First-principles data

Crystal & System & Functional & Remark & Result \\
\hline
dangling bond of C3≡Si• type near the SiO2/4H-SiC(1-100) interface & 0.3 Å into the 4H-SiC from interface 2, total charge 0, reaction: Si• + H2 → Si-H + H & RPBE & one path at one site in one model; the same calculation in HSE06 missed its lab check & initial-state energy relative to the isolated neutral dangling bond and gas-phase H2 0.41 eV; total-energy change from separated reactants to separated products 1.03 eV \\
SiO2/Si(110) & Si dangling bond (backed by three Si, a centre of the Pb family) near the interface, 0.7 Å into the Si from interface 2, total charge 0, reaction: Si• + H2 → Si-H + H & DFT-HSE06 & one path at one site in one model; the bonds that change differ from those named; the released atom ends up bonded, not free; this method missed its lab check & initial-state energy relative to the isolated neutral dangling bond and gas-phase H2 0.52 eV; transition-state energy relative to the isolated neutral dangling bond and gas-phase H2 1.49 eV; ΔEFS vs. DB⁰ + H2(g) 0.88 eV; total-energy change from separated reactants to separated products 1.17 eV \\